Calculated properties

Pt2Pb3 [P-3m1], at the lattice parameters of Pt2In3 by DFT (PBEsol) -> density of states N(E) averaged over approximately EF ± 0.2 eV 0.423 states/eV per atom